## MoPt₂Al (P4/mmm)
HSE results
cell volume per atom: 14.6 Å^3/atom

## Sc4SeS5 (Pm)
GGA-PBEsol results
remark: doubtful
relative permittivity ε_r (electronic contribution, averaged over directions): 8.001
orientationally averaged refractive index in the long-wavelength limit: 2.829

## BeAg₂SnS₄ (I-42m)
WC results
remark: doubtful: it includes the strain energy of another functional's geometry
E_f: -0.42 eV/atom

## BaSrCaMoO₆ (F-43m)
PET-MAD-S 1.6 (machine-learned potential) results
min. optical phonon freq. at Γ (imag. as negative): -161.4 cm⁻¹

## GdOF (P4/nmm)
SevenNet-0 (machine-learned potential) results
min. optical phonon freq. at Γ (imag. as negative): 79.89 cm⁻¹

## MnBeZn₂O₄ (I-42m)
HSE results
remark: without LO-TO splitting
highest optical phonon frequency at Γ: 658 cm⁻¹

## Mo₆BGe₂ (P-31m)
LDA results
remark: doubtful: the cell and its end members may not have kept one structure
ΔH_mix relative to Mo₂Ge (P-31m) and Mo₂B (P-31m): -30.26 meV atom⁻¹

## MgZn4S5 (R3m)
r2SCAN+rVV10 results
calculated E_g^dir: 2.791 eV